Simulation summary

[RPBE//rev-vdW-DF2] RuO4 adsorbed on Al-terminated RuAl(100) precovered with 2.8 CH3 per nm², 1.07 nm² cell (remark: the same calculation in rev-vdW-DF2 missed its lab check on clean surfaces; the surface itself rearranges): E_ads (negative if bound) = -5.76 eV, shift in adsorption energy vs. the clean surface (positive if weaker) = 0.47 eV
[r²SCAN+rVV10] AlCl3 on the clean bixbyite Y2O3(111) surface, intact molecule, surface coverage 0.52 nm^-2 (remark: not checked against measurements; counts from the monomer, though the vapour can be largely dimers; at best metastable, as a reacted form is lower in r2SCAN+rVV10): adsorption energy E_ads (negative = exothermic) = -4.09 eV
[r²SCAN+rVV10] Hf(OtBu)4 adsorbed on bare Cu2O(111), intact molecule, surface coverage 0.81 nm^-2 (remark: not checked against measurements): adsorption energy E_ads (negative = exothermic) = -3.54 eV
[optB88-vdW//rev-vdW-DF2] O2 on EtCp-precovered Ir(111) (1.9 EtCp/nm²), supercell area of 1.61 nm² (remark: the same calculation in rev-vdW-DF2 missed its lab check on clean surfaces): E_ads (negative if bound) = -1.72 eV
[rev-vdW-DF2//r²SCAN+rVV10] SiH2(NEt2)2 adsorbed on β-Si3N4(0001) with 6.0 F and 6.0 NH per nm², intact molecule, surface coverage 0.67 nm^-2 (remark: not checked against measurements): adsorption energy E_ads (negative = exothermic) = -0.62 eV
[RPBE-D3//r²SCAN+rVV10] SiMe3(NMe2) adsorbed on diamond(100)-(2×1), with one H on each dimer atom, intact molecule, surface coverage 0.99 nm^-2 (remark: not checked against measurements): adsorption energy E_ads (negative = exothermic) = -0.51 eV
[RPBE//rev-vdW-DF2] Al(dmap)Cl2 adsorbed on Al/Ni-terminated NiAl(110), dmap: 1-dimethylamino-2-propoxide (remark: the same calculation in rev-vdW-DF2 missed its lab check; an adsorbate has partly split): E_ads (negative if bound) = -0.15 eV, formation energy (against Al(s), CH4(g), H2O(g), NH3(g), HCl(g) and H2(g)) = 1.95 eV
[RPBE-D3//r²SCAN+rVV10] Sn(NMe2)4 adsorbed on chlorinated monoclinic HfO2(-111), with 2.3 terminal Cl and 6.9 bridging Cl per nm², intact molecule, surface coverage 0.76 nm^-2 (remark: not checked against measurements): adsorption energy E_ads (negative = exothermic) = -0.68 eV
[optB88-vdW//rev-vdW-DF2] HCHO on Ru(0001) (remark: the same calculation in rev-vdW-DF2 missed its lab check): E_ads (negative if bound) = -1.36 eV, ΔE_f (vs. CH4(g), H2O(g), H2(g)) = 0.90 eV
[rev-vdW-DF2] H2 adsorbed on Si-terminated tetragonal MoSi2(112) precovered with 14.5 O per nm², 1.24 nm² cell (remark: this method missed its lab check on clean surfaces; the surface itself rearranges; the layer has a lower arrangement that the search missed; may include a further rebuilding of the surface): E_ads (negative if bound) = -0.09 eV, shift in adsorption energy vs. the clean surface (positive if weaker) = -0.03 eV
[HSE06-D3//r²SCAN+rVV10] HCOOH adsorbed on the amorphous Al2O3 surface carrying 7.2 OH per square nanometre, intact molecule, surface coverage 0.90 nm^-2 (remark: not checked against measurements; one small patch, and a learned potential made the glass; the surface is metastable, as it has a lower form; at best metastable, as a reacted form is lower in r2SCAN+rVV10): adsorption energy E_ads (negative = exothermic) = -1.18 eV
[RPBE//rev-vdW-DF2] MoOCl3 on Mo(110) with 5.3 preadsorbed O atoms per nm², supercell area of 1.12 nm² (remark: the same calculation in rev-vdW-DF2 missed its lab check on clean surfaces; it may split as it lands): E_ads (negative if bound) = -2.03 eV